First-principles data

At the r2SCAN+SOC level, an Al<sub>Zn</sub> center in BaSnZn (space group P6<sub>3</sub>/mmc, #194) (1 in 8) shows a density of states within about 0.4 eV of the Fermi level of 0.353 states/eV per atom. At the hybrid DFT (HSE06) level, a Ni<sub>Pd</sub> center (next to 4 Pd and 8 V) in Pd<sub>3</sub>V<sub>2</sub> (space group I4/mmm, #139) (1 in 15) shows a density of states within about 0.4 eV of the Fermi level of 0.677 states/eV per atom. At the hybrid DFT (HSE06) level, a Ge<sub>C</sub> center in AlC<sub>2</sub>HfTa<sub>2</sub> (space group P6<sub>3</sub>/mmc, #194) (1 in 16) shows a density of states within about 0.4 eV of the Fermi level of 0.234 states/eV per atom. According to HISS, a neutral C<sub>i</sub> center in AuGa<sub>4</sub>Y<sub>2</sub>Zn<sub>3</sub> (space group P-4m2, #115) (30-atom cell) has a density of states within about 0.4 eV of the Fermi level of 0.260 states/eV per atom. According to DFT (r2SCAN), a B<sub>C</sub> center (site 3 of 4) in C<sub>3</sub>Hf<sub>2</sub>Ti (space group P-3m1, #164) (1 in 24) has a density of states within about 0.4 eV of the Fermi level of 0.150 states/eV per atom. According to rVV10, a Sb<sub>Sn</sub> center (site 2 of 2) in S<sub>8</sub>Sn<sub>2</sub>TaZr (space group P2/m, #10) (1 in 4) has a density of states within about 0.4 eV of the Fermi level of 0.348 states/eV per atom. At the DFT (LDA) level, A15 Cr<sub>3</sub>Ge shows a density of states within about 0.4 eV of the Fermi level of 0.732 states/eV per atom. At the hybrid DFT (HSE06) level, a Mg<sub>Co</sub> center in Heusler AlCo<sub>2</sub>Nb (25% Mg) shows a density of states within about 0.4 eV of the Fermi level of 0.260 states/eV per atom, a spin polarisation near the Fermi level of 26.07 %, a net spin moment of the cell of 3.231 μB and a largest spin moment on one atom of 1.603 μB. According to r2SCAN+D3(BJ), a neutral Va<sub>Pd</sub> center (next to 12 Pd) in Pd<sub>5</sub>Si (space group Cmcm, #63) (36-atom cell) has a density of states within about 0.4 eV of the Fermi level of 0.629 states/eV per atom. At the DFT (r2SCAN) level, Cd substituting for Al in ScRhGaAl4 (space group P4/mmm) (1 in 16) shows a density of states within about 0.4 eV of the Fermi level of 0.270 states/eV per atom. At the vdW-DF2 level, HfZrAu2Ge4 (space group P4mm) shows a density of states within about 0.4 eV of the Fermi level of 0.441 states/eV per atom. According to DFT (PBEsol), Ag<sub>7</sub>CuRh<sub>6</sub> (space group Amm2, #38) has a density of states within about 0.4 eV of the Fermi level of 0.945 states/eV per atom, a spin polarisation near the Fermi level of -5.23 %, a largest spin moment on one atom of 0.314 μB and an energy of mixing from Rh3Cu4 and Rh3Ag4 in the I4/mmm structure of 13.34 meV/atom. According to DFT (PBEsol), a Ni<sub>Rh</sub> center in AgMg<sub>5</sub>Rh (space group P4/mmm, #123) (1 in 4) has a density of states within about 0.4 eV of the Fermi level of 0.426 states/eV per atom. At the MVS level, Y3ZnAl2 (space group P4/mmm) shows a density of states within about 0.4 eV of the Fermi level of 0.430 states/eV per atom. At the r2SCAN+rVV10 level, a Co<sub>Ru</sub> center (site 1 of 2) in 9R-barium ruthenium trioxide (space group R-3m, #166) (11.1% Co) shows a density of states within about 0.4 eV of the Fermi level of 0.576 states/eV per atom. According to DFT (r2SCAN), a neutral Va<sub>Mg</sub> center in Hf<sub>3</sub>MgN<sub>4</sub> (space group Pm-3m, #221) (32-atom cell) (remark: doubtful) has a density of states within about 0.4 eV of the Fermi level of 0.123 states/eV per atom. At the r2SCAN+rVV10 level, a neutral Se-on-Pd antisite (12-fold site) in Pd5SnSe (space group P4/mmm) (28-atom cell) shows a density of states within about 0.4 eV of the Fermi level of 0.511 states/eV per atom. At the DFT (PBEsol) level, a Co<sub>Ir</sub> center in In<sub>2</sub>IrRh (space group Fm-3m, #225) (1 in 8) shows a density of states within about 0.4 eV of the Fermi level of 0.507 states/eV per atom, a spin polarisation near the Fermi level of 1.32 % and a largest spin moment on one atom of 0.817 μB. At the vdW-DF3-opt2 level, a neutral Va<sub>Sc</sub> center in CaSbSc (space group I4/mmm, #139) (30-atom cell) shows a density of states within about 0.4 eV of the Fermi level of 0.907 states/eV per atom. According to HSE12s, Fe<sub>4</sub>NiPt<sub>3</sub> (space group C2/m, #12) (remark: doubtful: the run may have ended in a false, metastable or unconverged electronic or spin state) has a density of states within about 0.4 eV of the Fermi level of 0.388 states/eV per atom, a spin polarisation near the Fermi level of -53.64 % and a largest spin moment on one atom of 3.523 μB. According to DFT (r2SCAN), a neutral Co vacancy in TaCo4Cu (space group F-43m) (24-atom cell) has a density of states within about 0.4 eV of the Fermi level of 0.796 states/eV per atom, a spin polarisation near the Fermi level of -46.22 %, a net spin moment of the cell of 20.83 μB and a largest spin moment on one atom of 1.668 μB. At the DFT (r2SCAN) level, O<sub>6</sub>Pb<sub>2</sub>RuTa (space group R-3, #148) shows a density of states within about 0.4 eV of the Fermi level of 0.282 states/eV per atom, a spin polarisation near the Fermi level of -88.74 % and a largest spin moment on one atom of 0.680 μB. According to DFT (PBEsol), a Hf<sub>Sr</sub> center in CoNPdSr<sub>2</sub> (space group P4/mmm, #123) (1 in 12) has a density of states within about 0.4 eV of the Fermi level of 0.487 states/eV per atom. At the hybrid DFT (HSE06) level, AgAu<sub>5</sub> (space group Amm2, #38) shows a density of states within about 0.4 eV of the Fermi level of 0.260 states/eV per atom.